Calculated properties

compound  symmetry  method  remark  B/G ratio  longitudinal sound velocity v_L [km s⁻¹]  transverse sound velocity [km s⁻¹]  average elastic wave velocity v_m [km s⁻¹]  Θ_D [K]  minimum lattice thermal conductivity [W/(m K)]
Li₁₃In₃  Fd3̄m  r2SCAN  metallic, and in good metals electrons carry most of the heat  1.23  4.40  2.75  3.03  342  0.79
perovskite rubidium calcium hydride  -  r2SCAN  -  1.25  4.79  2.99  3.29  371  0.86
PbFCl-type gadolinium oxide chloride  -  r2SCAN  -  2.05  4.49  2.44  2.72  313  0.78
Sc₅CrRu₆  Immm  r2SCAN  metallic, and in good metals electrons carry most of the heat  2.25  5.70  3.01  3.36  400  1.0